Calculations on B7P2As3Sb2 (R3m) with PBEsol0 yield a calculated band gap of 1.57 eV.